Simulation summary

Calculations on the (11-20) surface of SrMgAuAg (R3m) (14.0 Å film) with PBEsol yield a density of states within about 0.2 eV of the Fermi level of 0.455 states/eV per atom.